{"compound": "Cu3FeSi4", "space_group": "R3, no. 146", "system": "at 7.5 GPa", "method": "LDA", "density of states within about 0.2 eV of the Fermi energy [states/eV per atom]": 0.418}
{"compound": "Ti2CS2", "space_group": "I4/mmm, no. 139", "system": "lattice parameters set to Hf2CS2 values", "method": "PBE", "remark": "doubtful", "density of states within about 0.2 eV of the Fermi energy [states/eV per atom]": 0.375}
{"compound": "In2Al2N3P", "space_group": "Pmm2, no. 25", "system": "under biaxial strain of +2.25% in the (001) plane, other dimensions fixed", "method": "PBEsol", "density of states within about 0.2 eV of the Fermi energy [states/eV per atom]": 0.082, "energy relative to the unstrained structure [meV atom⁻¹]": 12.75, "average in-plane stress (tensile positive) [GPa]": 6.000}
{"compound": "TlInAsBr", "space_group": "Fmmm", "system": "on the lattice of TlInAsI", "method": "PBE", "remark": "doubtful", "density of states within about 0.2 eV of the Fermi energy [states/eV per atom]": 0.137}
{"compound": "ordered Hf0.5Ti0.5Ge", "space_group": "Pmma, no. 51", "system": "under uniaxial strain of -2.4% in the [001] direction", "method": "PBEsol", "density of states within about 0.2 eV of the Fermi energy [states/eV per atom]": 0.490, "σ_uniaxial (tensile > 0) [GPa]": -2.132}
{"compound": "WSnTe4", "space_group": "P3m1, no. 156", "method": "LAK", "density of states within about 0.2 eV of the Fermi energy [states/eV per atom]": 0.529}
{"compound": "NbSb2", "space_group": "C2/m, no. 12", "system": "biaxially strained by -0.8% in the (010) plane", "method": "PBEsol", "density of states within about 0.2 eV of the Fermi energy [states/eV per atom]": 0.154, "energy relative to the unstrained structure [meV atom⁻¹]": 2.199, "average in-plane stress (tensile positive) [GPa]": -1.894}
{"compound": "ZnSbBiS", "space_group": "P4/nmm, no. 129", "system": "at 3 GPa", "method": "revTPSS", "density of states within about 0.2 eV of the Fermi energy [states/eV per atom]": 0.170}
{"compound": "IrAg", "space_group": "P-6m2", "method": "RPBE", "density of states within about 0.2 eV of the Fermi energy [states/eV per atom]": 1.217}
{"compound": "Cu3ZnO4", "space_group": "Pmm2, no. 25", "method": "r2SCAN", "density of states within about 0.2 eV of the Fermi energy [states/eV per atom]": 0.465}
{"compound": "Ga4N3As", "space_group": "Pmm2, no. 25", "system": "strained +2.25% in shear between [010] and [100]", "method": "PBE", "density of states within about 0.2 eV of the Fermi energy [states/eV per atom]": 0.087, "energy relative to the unstrained structure [meV atom⁻¹]": 1.134, "shear stress component [GPa]": 1.135}
{"compound": "NbAg", "space_group": "P4/nmm", "method": "PBE", "density of states within about 0.2 eV of the Fermi energy [states/eV per atom]": 0.802}